First-principles data

Formula, Symmetry, Method, Bulk modulus B0 [GPa]
La3AlC, Pm-3m, PBE, 56
1T-SnSe2, -, PBE+D3(BJ), 34